DFT results

compound, case, functional, remark, principal component of A(¹⁷⁷Hf) with the smallest absolute value [MHz], ¹⁷⁷Hf principal hyperfine coupling constant (middle by magnitude) [MHz], ¹⁷⁷Hf principal hyperfine coupling constant (largest in magnitude) [MHz]
baddeleyite-type HfO2, "silicon-vacancy pair (Si_Hf–V_Hf), charge -3, spin 1/2, about C1 symmetry, nucleus: Hf with 7 O at 2.04 to 2.27 Å, 4.28 Å from the atom with the most spin", DFT-HSE06, the isotropic part lacks core polarization, 1.25, 1.31, 2.56